Sr3Fe3NbSi2O14 (P321) by r2SCAN+U -> NN Si–O separation 1.60 Å, NN Fe–O separation 1.87 Å, NN Nb–O separation 1.99 Å, NN Sr–O separation 2.50 Å